First-principles data

r2SCAN gives a neutral sulfur vacancy (V_S) (next to 1 Ga, 1 Mg and 2 Y) in MgYGaS4 in Imma, No. 74 (28-atom cell) a mean outward shift of the defect site's first shell of neighbours of -0.033 Å and a largest shift of a host atom of 0.583 Å.
r²SCAN+SOC predicts that the (110) Ti2TaNbC4 surface in P4mm, No. 99 (11.0 Å film) has a work function of 3.71 eV.